DFT results

CaLuSeS (R3m) by BLYP → DOS within ~0.2 eV of E_F 0.375 states/eV per atom, avg. Fermi velocity v_F 5.820 10⁵ m/s
GaSe (P63/mmc), started as NiAs type by DFT-LDA → DOS within ~0.2 eV of E_F 0.285 states/eV per atom, avg. Fermi velocity v_F 8.092 10⁵ m/s
Ga2AlPd2Y (P-3m1) by optB88-vdW → DOS within ~0.2 eV of E_F 0.485 states/eV per atom
ordered Mg0.5Cd0.5PtIn (P-4m2) by r²SCAN+SOC → DOS within ~0.2 eV of E_F 0.406 states/eV per atom
TaCuGeSi (P4/nmm) by r²SCAN → DOS within ~0.2 eV of E_F 0.219 states/eV per atom
AgLa3N3 (P4/mmm) by DFT-LDA → DOS within ~0.2 eV of E_F 0.324 states/eV per atom
HfPdAgGa (F-43m) by vdW-DF2 → DOS within ~0.2 eV of E_F 0.430 states/eV per atom, avg. Fermi velocity v_F 5.466 10⁵ m/s, second-order elastic constant C11 94.46 GPa, second-order elastic constant C12 105.6 GPa, second-order elastic constant C44 31.49 GPa
ordered Ta0.5Nb1.5Ni (Amm2), -2.4% (100) biaxial strain by GGA-PBEsol → DOS within ~0.2 eV of E_F 0.818 states/eV per atom, strain-induced change in total energy 7.908 meV atom⁻¹, average in-plane stress (tensile positive) -3.044 GPa
MoW4Ta (Cmm2) by r²SCAN → DOS within ~0.2 eV of E_F 0.395 states/eV per atom, directionally averaged bare plasma frequency 6.470 eV, (ρλ)_avg over directions 10.24 10⁻¹⁶ Ω m²
PbSnIn8 (C2/m), -2.4% (010) biaxial strain by HSE → DOS within ~0.2 eV of E_F 0.416 states/eV per atom, average in-plane stress (tensile positive) -0.541 GPa
Zn3Cu2 (P-3m1), lattice fixed to that of Cu2Al3 by AM05 → DOS within ~0.2 eV of E_F 0.355 states/eV per atom
AuRuHf2 (Fm-3m) by GGA-PBEsol → DOS within ~0.2 eV of E_F 0.776 states/eV per atom, avg. Fermi velocity v_F 4.897 10⁵ m/s, G_Hill 24.83 GPa, E_VRH 71.26 GPa, second-order elastic constant C11 190.7 GPa, second-order elastic constant C12 178.7 GPa